* Si–O bond cleavage in Si(OSiH<sub>3</sub>)<sub>2</sub>(OH)-OSiH<sub>3</sub> (SiO<sub>2</sub> cluster model) by acetic acid in aqueous solution, 3 further explicit waters, etchant at 1 mol/L, associative path: r2SCAN-D4/SMD//B3LYP-D4 (remark: this method missed its lab check; the change with temperature is unreliable) log₁₀(k<sub>TST</sub>/s⁻¹) per bond (80 °C, [etchant] = 1 M) -0.4
* breaking of the Si-O bond in Si(OH)<sub>2</sub>F-OH with HF<sub>2</sub>⁻ as the aqueous etching species, 3 further explicit waters, etchant at 1 mol/L, associative path: ωB97M-V/C-PCM//B3LYP-D4 (remark: this method missed its lab check; the change with temperature is unreliable) log₁₀(k<sub>TST</sub>/s⁻¹) per bond (80 °C, [etchant] = 1 M) 6.5
* aqueous Si-Si cleavage reaction between HF and the SiH(SiH<sub>3</sub>)(OH)-SiH<sub>3</sub> cluster model of silicon, 3 further explicit waters, etchant at 1 mol/L, associative path: PBE0-D3(BJ)/SMD//B3LYP-D4 (remark: this method missed its lab check; the change with temperature is unreliable) log₁₀(k<sub>TST</sub>/s⁻¹) per bond (80 °C, [etchant] = 1 M) -1.7
* oxidative attack of HO<sub>2</sub>⁻ on the Si–Si bond of the Si(SiH<sub>3</sub>)<sub>3</sub>–SiH<sub>3</sub> cluster model of Si in water, 3 further explicit waters, etchant at 1 mol/L, multistep oxidation: LC-ωPBE-D3(BJ)/SMD//B3LYP-D4 (remark: this method missed its lab check; the change with temperature is unreliable) log₁₀(k<sub>TST</sub>/s⁻¹) per bond (80 °C, [etchant] = 1 M) 0.9
* Si–H bond-breaking reaction of Si(SiH<sub>3</sub>)(SnH<sub>3</sub>)(OH)–H, a cluster model for SiGeSn, with OH⁻(aq), 3 further explicit waters, etchant at 1 mol/L, associative path: r2SCAN-D4/SMD//B3LYP-D4 (remark: this method missed its lab check; the change with temperature is unreliable) log₁₀(k<sub>TST</sub>/s⁻¹) per bond (80 °C, [etchant] = 1 M) 4.4
* wet-etch step in which aqueous NH<sub>2</sub>O⁻ breaks the Si-O bond of the SiO<sub>2</sub> cluster model Si(OH)<sub>3</sub>-OSiH<sub>3</sub>, 3 further explicit waters, etchant at 1 mol/L, associative path: PBE0-D3(BJ)/SMD//B3LYP-D4 (remark: this method missed its lab check; the change with temperature is unreliable) log₁₀(k<sub>TST</sub>/s⁻¹) per bond (80 °C, [etchant] = 1 M) 2.9
* aqueous cleavage of the Si-Si bond of SiH2(OH)-SiH2CH3 (a cluster model of carbon-doped silicon) by water, 3 further explicit waters, in pure water, direct path with no adduct: LC-ωPBE-D3(BJ)/SMD//B3LYP-D4 (remark: this method missed its lab check; the change with temperature is unreliable) base-10 logarithm of the per-bond Eyring rate (s⁻¹) in neat water at 80 °C -10.0, base-10 logarithm of the per-bond Eyring rate (s⁻¹) in neat water at 160 °C -7.2
* peracetic acid (PAA) oxidation of the Si–Si bond of the Si model cluster SiH(SiH<sub>3</sub>)<sub>2</sub>–SiH<sub>3</sub> in aqueous solution, 3 further explicit waters, etchant at 1 mol/L, one-step oxidation: LC-ωPBE-D3(BJ)/SMD//B3LYP-D4 (remark: this method missed its lab check; the change with temperature is unreliable) log₁₀(k<sub>TST</sub>/s⁻¹) per bond (80 °C, [etchant] = 1 M) -7.2